Computed values

Q: What does ωB97M-V//ωB97X-D3(BJ) give for the reaction Ti(CH3)Cl3(g) + SiH2Cl2(g) → Ti(SiHCl2)Cl3(g) + CH4(g) (remark: not checked against measurements)?
A: The ΔrH(298 K) is 0.0 kJ mol⁻¹, the ΔG_rxn (100 °C, 1 bar) is 9.1 kJ mol⁻¹, the ΔG_rxn (200 °C, 1 bar) is 13.3 kJ mol⁻¹, the ΔG_rxn (300 °C, 1 bar) is 17.9 kJ mol⁻¹ and the ΔG_rxn (400 °C, 1 bar) is 22.7 kJ mol⁻¹.

Q: What does HSE06 give for N on O's site next to a vacancy of O in cubic Y2O3 (space group Ia-3) (charge +2, spin 1/2, about C1 symmetry, nucleus: Y with 4 O at 2.16 to 2.24 Å and 1 N at 2.21 Å, 2.21 Å from the atom with the most spin)?
A: The atomic spin population (Voronoi partitioning) is 0.027 electrons, the Ns↑ − Ns↓ in the atom's PAW sphere is 0.004 electrons, the PAW-sphere p spin population of the atom is 0.034 electrons, the d-orbital spin population in the atom's PAW sphere is 0.029 electrons and the f-orbital spin population in the atom's PAW sphere is 0.009 electrons.

Q: What does HSE06 on r2SCAN geometries give for Ir_i in amorphous GeSe2 (EF = (E_VBM + E_CBM)/2) (remark: not checked against measurements; a learned potential made the glass; the guest binds to a flaw of the glass in some cells)?
A: The energetically favored charge state is 1 e.

Q: What does PBEsol give for P atom adsorption on the (0001) surface of Ru (space group P63/mmc) ((01-19) vicinal slab, no reconstruction, alternating A/B steps, avg. terrace width 10.5 Å, coverage: 1 P per 8.1 Å of step, site: fcc at B step (close-packed, triangular microfacet), P-Ru bonds: 2 edge + 1 terrace) (remark: not checked against measurements; on a coarse k-mesh; may be a saddle)?
A: The E − E(most stable step site) is 0.65 eV.

Q: What does detailed balance with unit sticking on rev-vdW-DF2 give for Al(C2H5)I2 adsorbed on Al/Cu-terminated θ-CuAl2(101) (remark: this method missed its lab check on binding energies; some starts fell apart, so it may be short-lived)?
A: The base-10 logarithm of the desorption rate constant in s⁻¹ at 200 °C is -1.4, the base-10 logarithm of the desorption rate constant in s⁻¹ at 300 °C is 1.8 and the base-10 logarithm of the desorption rate constant in s⁻¹ at 400 °C is 4.1.

Task: estimate the harmonic transition-state theory on rev-vdW-DF2 result for the reaction Rh(MeCp)(chd)* → Rh(chd)* + (MeCp)* on Rh(211) precovered with 7.9 O per nm² (1.78 nm² cell, chd: 1,3-cyclohexadiene) (remark: this method missed its lab check on clean surfaces' barriers; the layer rearranges into a higher form than its reference, and a lower one may exist; may be too fast, as any rise to the separated fragments isn't counted).
Answer: log10 of the reactive sticking coefficient at 300 °C, neglecting site blocking by the layer 0.0

Task: estimate the r2SCAN+rVV10 result for the etch step (*N)3SiF + HF(g) → (*N)2SiF2 + *NH (HF breaking the Si-N back bond, with a neighbouring group of the surface as the proton's relay) on amorphous Si3N4 with 4.3 NH2 and 4.3 NH per nm² (at the Si that starts bonded to F at 1.61, N at 1.74, N at 1.74 and N at 1.75 Å, whose 1.74 Å bond breaks, 1.16 nm² cell) (remark: a proton is already shared or passed in the adsorbed state; one patch of a glass that a learned potential made; one site of one small amorphous model; the surface is metastable, as it has a lower form).
Answer: ZPE correction to the reactant adsorption energy 0.1 eV

Task: estimate the CCSD(T)//ωB97X-D3(BJ) result for the gas-phase ion-pair formation e⁻ + ZrF(NMe2) → ZrF⁻ + NMe2⁺ (rearranged) + e⁻ (remark: not checked against measurements; a ground state's spin is unsure).
Answer: 0 K thermochemical threshold energy 8.70 eV

Task: estimate the HSE06 on r2SCAN geometries result for heavily Te-doped InN (P6₃mc) at a doping level of 8.9×10²⁰ cm⁻³ (2.78% of N replaced) (neutral dopants in a periodic supercell, undoped r2SCAN lattice parameters, without SOC) (remark: this method missed its lab check).
Answer: shift of the absorption onset to higher energy on filling the rigid bands of the undoped host with as many electrons 1.732 eV, optical effective mass m*_opt from rigidly filling the undoped host's conduction band with as many electrons 0.383 mₑ and unscreened intraband plasma energy ħω_p of the dopant-free host with the Fermi level rigidly shifted to the same electron density 1.79 eV

Task: estimate the PBE0-D3(BJ) on r2SCAN+rVV10 geometries result for the reaction Mg-O + NH3 → Mg-NH2 + H-O of one molecule with one Mg-O bond in vitreous MgSiO3 (one 1.88 Å Mg–O bond selected for low product energy, attacked Mg with 4 O neighbours, leaving O with 1 Si and 2 Mg neighbours at 118° and 119° to the bond) (remark: a learned potential made the glass).
Answer: theoretical band gap Eg at Γ of the pristine host (no molecule present) 6.18 eV and theoretical Γ–Γ gap of the periodic cell at the reactant-complex geometry 6.37 eV

Q: What does r²SCAN give for a Ga atom (bonded to 4 O; 3.29 Å from the defect) at an O vacancy holding one H (charge +1; as H on metal; the missing O was bonded to 2 In and 2 Zn; nearest metals Zn at 2.0 Å, In at 2.1 Å, In at 2.1 Å, Ga at 3.7 Å and Ga at 3.7 Å) in amorphous In-Ga-Zn oxide (In:Ga:Zn = 5:1:6) (remark: not checked against measurements; a learned potential made the glass; includes a lasting rearrangement of the glass; without the cell's charged background, about 0.2 eV higher per unit of positive charge; with the core hole its sign may differ)?
A: The initial-state Ga 1s core-level binding energy shift relative to the Ga average in the defect-free film is 0.21 eV and the ΔEB(Ga 1s, initial state) with respect to the same site in the defect-free cell is -0.18 eV.

Task: estimate the r2SCAN with HSE06 band edges result for a Mg-for-Al substitution in GaAl3P4 (space group P-43m) (ordered alloy, under the most favorable growth conditions for the defect, Δμ_Mg = -1.25 eV and Δμ_Al = -1.31 eV relative to the elemental phases) (remark: not checked against measurements).
Answer: formation energy in the +1 charge state with the Fermi level at the valence band maximum 2.53 eV, formation energy in the -1 charge state with the Fermi level at the valence band maximum 1.86 eV and defect formation enthalpy with the Fermi energy at midgap 0.71 eV

Q: What does ωB97M-V/SMD//B3LYP-D4 give for the first transition state in the aqueous oxidation of the Si-Si bond of SiH2(OH)-SiH3 (a cluster model of silicon) by H2O2 with HF (3 further explicit waters, etchant at 1 mol/L, its parts already together, multistep oxidation; at this point: Si-O forms and 5 H transfers)?
A: The Wiberg bond index of the Si–Si bond to the leaving group is 0.97, the q_IAO(central Si) is 0.83 e, the IAO-derived partial atomic charge on the Si being displaced is 0.34 e and the WBI(Si–O, forming) is 0.19.

Task: estimate the PBEsol ΔSCF on r2SCAN+rVV10 geometries result for an Al atom (bonded to 3 I, and to O of the surface) of intact adsorbed AlI3 on silanol-terminated SiO2 (α-cristobalite, (101) face) with 4.9 single ≡Si–OH sites per nm² (surface concentration Γ = 0.61 nm⁻²) (remark: not checked against measurements).
Answer: Al 2p3/2 binding energy shift relative to Al bonded to 3 I in gas-phase AlI3 -0.84 eV

Task: estimate the r2SCAN molecular dynamics result for one impact of a neutral 25 eV Ne atom on fluorinated (-111) facet of m-HfO2 carrying 18.3 F per nm² (normally incident, aimed 1.14 Å from F at height 1.0 Å and 1.30 Å from Hf at depth 0.5 Å, substrate temperature 0 K, depths relative to the highest substrate atom, negative above it) (remark: one trajectory, not a mean).
Answer: instantaneous depth of the bombarding particle 0.8 fs into the trajectory -3.50 Å, instantaneous depth of the bombarding particle 5 fs into the trajectory -2.85 Å, instantaneous depth of the bombarding particle 9.3 fs into the trajectory -2.20 Å, instantaneous depth of the bombarding particle 13.9 fs into the trajectory -1.57 Å, instantaneous depth of the bombarding particle 19.1 fs into the trajectory -0.98 Å and instantaneous depth of the bombarding particle 24.7 fs into the trajectory -0.42 Å

Q: What does r2SCAN+rVV10//rev-vdW-DF2 give for the surface reaction Si2Cl6* → SiCl2SiCl3* + Cl* over CoSi(100) (Co/Si termination) at an iPr-amd coverage of 1.3 per nm² (1.56 nm² cell, iPr-amd: N,N'-diisopropylacetamidinate) (remark: the same calculation in rev-vdW-DF2 missed its lab check on clean surfaces' barriers; the slab's lower magnetic state isn't used; the clean surface's cell may differ in width)?
A: The transition-state destabilization relative to the clean surface, both energies referenced to the gas (positive = less stable) is 0.26 eV.

Task: estimate the binary-encounter-Bethe (BEB) theory on Hartree-Fock orbitals with an ωB97M-V threshold result for gaseous Al(allyl)Me2 (name: (allyl)dimethylaluminium) (remark: this method missed its lab check).
Answer: maximum total electron ionization cross section σ_max 16.4 Å²

Q: What does DD-PBE0 on HSE06 geometries give for C on Ge's site next to N on Ge's site in diamond-cubic Ge (space group Fd-3m) (at the measured lattice, charge 0, spin 1/2, about C3v symmetry, nucleus: Ge with 4 Ge at 2.44 to 2.47 Å, 3.54 Å from the atom with the most spin, mean of 3 alike)?
A: The atomic spin population (Voronoi partitioning) is 0.040 electrons.

Q: What does B3LYP-D4/C-PCM give for the intermediate in the aqueous cleavage of the Si-O bond of Si(C(CH3)3)(OH)2-OSiH3 (a cluster model of a low-k film or a silane's monolayer) by HF2⁻ (3 further explicit waters, etchant at 1 mol/L, associative path; at this point: adduct)?
A: The silicon–oxygen separation along the bond to the leaving group is 1.733 Å, the Si-F bond length (entering group) is 1.834 Å and the angle θ between the newly formed bond and the bond to the leaving group (LG) is 170 deg.

Q: What does r2SCAN on HSE06 geometries give for a B-for-Si substitution neighboring a Be-for-Si substitution in 4H-SiC (4H host, 0 charge state, spin-1/2 center on two hexagonal Si sites, symmetry close to C1) (remark: the cell is far too small for this state)?
A: The spin population summed over all B atoms is 0.00 electrons, the spin population summed over all Be atoms is 0.01 electrons, the spin population summed over all C atoms is 0.96 electrons and the spin population summed over all Si atoms is 0.02 electrons.

Task: estimate the r2SCAN on r2SCAN+rVV10 geometries result for a substrate-free film of 8 cation planes cut parallel to (100) from a halite-type AlN crystal (Fm-3m) ((2×2) cell, 2 HF(ads)/32 Å² on each side) (remark: not checked against measurements; it may have no barrier to the lower form; sensitive to the arrangement of H; only metastable).
Answer: magnitude of the vacuum-level step across the film 0.00 eV

Task: estimate the r2SCAN-D4//ωB97X-D3(BJ) result for the abstraction reaction Ga(C2H5)3 + Br → Ga(CH3CH)(C2H5)2 + HBr in the gas phase (remark: the same calculation in ωB97M-V missed its lab check on activation energies; the saddle lies below the separated products; a lower saddle may exist).
Answer: Δ‡H at 298 K (doublet PES, referenced to separated reactants) -8.2 kJ mol⁻¹

Task: estimate the r2SCAN+rVV10 result for a freestanding HfO2 membrane with (001) faces and 6 cation layers, derived from the monoclinic P21/c polymorph (2×1 cell, bare, 2 Sm and 1 V_O per 53 Å² cell with Sm substituted for Hf, dopants in the outermost cation layer) (remark: not checked against measurements; includes a lasting rearrangement of the host).
Answer: Sm doping energy relative to bixbyite Sm2O3 as reactant and monoclinic HfO2 as product -0.539 eV per Sm and change in the vacuum level difference across the slab relative to the undoped slab (surface closer to the dopants minus surface farther away) -1.39 eV

Q: What does PBEsol on HSE06 geometries give for a Ru interstitial in α-Al2O3 (charge +1, spin 1/2, about Ci symmetry, nucleus: Al with 6 O at 1.84 to 1.97 Å, 3.67 Å from the atom with the most spin, mean of 2 alike)?
A: The atomic spin population (Voronoi partitioning) is 0.001 electrons.

Task: estimate the r2SCAN ΔSCF on r2SCAN+rVV10 geometries result for a C atom (in C3H9Si; bonded to 3 H and Si; one of 3 alike) of the adsorbed product of the step SiMe3(NMe2) → SiMe3* + NMe2* on clean (110) surface of copper (surface concentration Γ = 0.93 nm⁻²) (remark: not checked against measurements; the product may have lower forms).
Answer: core-level C 1s binding-energy shift (relative to C bonded to 3 H and Si in gaseous SiMe3(NMe2), after adding the adsorbate-free surface's work function) -1.45 eV, initial-state C 1s CLS (ref.: C bonded to 3 H and Si in gas-phase DMATMS, work function Φ of the adsorbate-free surface added) 0.72 eV and C 1s XPS shift, final-state part (ref. C bonded to 3 H and 1 Si in SiMe3(NMe2) gas, Φ of adsorbate-free surface added) -2.17 eV

Q: What does r²SCAN give for GaAlAs2 (space group P-4m2) in which Mg replaces 3.12% of the Ga atoms (3.4×10²⁰ cm⁻³) (ordered alloy phase, periodic dopants in the neutral charge state, undoped r2SCAN lattice vectors, spin-orbit effects omitted) (remark: not checked against measurements)?
A: The conduction valley offset ΔEΓ from the band edge (undoped host) is 0.074 eV, the dopant-induced change in the offset of the zone-center conduction valley from the band edge is -0.003 eV, the energy of the conduction valley at 0.94 of the way from Γ to M relative to the band edge in the undoped host is 0.304 eV and the change upon doping in the energy offset from the CBM of the conduction valley at fractional position 0.94 on the path from Γ to M is -0.018 eV.

Q: What does HSE06 give for a Sc-for-Zr substitution neighboring an Y-for-Zr substitution in baddeleyite (ZrO2) (charge -1, spin 1/2, about C1 symmetry, nucleus: Zr with 7 O at 2.06 to 2.29 Å, 4.88 Å from the atom with the most spin) (remark: this charge is never the stable one; the isotropic part is numerically unsure by about 3 MHz; the isotropic part lacks core polarization)?
A: The smallest-magnitude principal value of the ⁹¹Zr hyperfine tensor is -0.44 MHz, the intermediate-magnitude principal value of the ⁹¹Zr hyperfine tensor is -0.47 MHz and the ⁹¹Zr principal hyperfine coupling constant of largest magnitude is -1.82 MHz.

Task: estimate the harmonic transition-state theory on r2SCAN+rVV10//rev-vdW-DF2 result for the reaction Mo(CH2CHCH2)Cp(CO)2* → MoCp(CO)2* + CH2CHCH2* on Mo(110) precovered with 11.4 O per nm² (surface cell area 1.75 nm²) (remark: the same calculation in rev-vdW-DF2 missed its lab check on clean surfaces' barriers; the layer has a lower arrangement that the search missed; the layer rearranges into a higher form than its reference, and a lower one may exist; may be too fast, as any rise to the separated fragments isn't counted).
Answer: log10 of the reactive sticking coefficient at 300 °C, neglecting site blocking by the layer 0.0

Task: estimate the HISS result for O on C's site with added H near the interface of nitrided SiO2 on the polar faces of 4H-SiC (6.8 Å into the 4H-SiC from interface 1 (4H-SiC Si face (0001), SiO2 nitrided)) (remark: one site in one model; a metastable level in HSE06; the passivant doesn't stay bonded at the defect; the same calculation in HSE06 missed its lab check).
Answer: thermodynamic transition level ε(+3/+2) relative to the 4H-SiC valence band maximum 1.94 eV

Q: What does harmonic transition-state theory on r2SCAN+rVV10//rev-vdW-DF2 give for the elementary step SiH2Cl2* → SiH2Cl* + Cl* on the Si termination of NbSi2(10-12) at 16.9 nm⁻² Nb precoverage (surface cell area 1.53 nm²) (remark: the same calculation in rev-vdW-DF2 missed its lab check on clean surfaces' barriers; the layer has a lower arrangement that the search missed; the surface itself rearranges; the layer is metastable; further bonds break past the saddle)?
A: The log10 of the probability of reaction per surface impingement from the gas at 300 °C is 0.0.

Q: What does r2SCAN+rVV10 give for an O atom (bonded to H and C; donating an H bond to N) of intact adsorbed HCOOH on clean GaN(10-10) surface (surface concentration Γ = 1.01 nm⁻²) (remark: at best metastable, as a reacted form is lower)?
A: The length of the O–H bond is 0.98 Å, the length of the O–C bond is 1.40 Å, the length of the hydrogen bond donated to nitrogen, measured between H and the acceptor is 2.17 Å and the height along the surface normal, measured from the adsorbate-free slab's topmost heavy atom is 2.0 Å.

Q: What does HISS give for a V_N–2H complex near the interface of SiO2 on the polar GaN faces (1.3 Å deep in GaN, interface 1, Ga-face (0001) GaN/SiO2) (remark: one site in one model; the defect moves or rebonds away from this site; includes a wider rearrangement of the stack; an unsure charge correction; the passivant doesn't stay bonded at the defect; its depth differs with its charge; not checked against measurements)?
A: The EB (positive = exothermic binding) from 2 atomic H, same charge +3 on both sides of the reaction is 4.05 eV, the EB (positive = exothermic binding) from 2 atomic H, same charge +2 on both sides of the reaction is 4.65 eV, the binding energy relative to 2 free H atoms (positive if bound), Fermi level at the VBM of GaN is 7.45 eV and the E_bind (positive = bound) referenced to 2 H atoms in vacuum, EF = (E_VBM + E_CBM)/2 of GaN is 4.67 eV.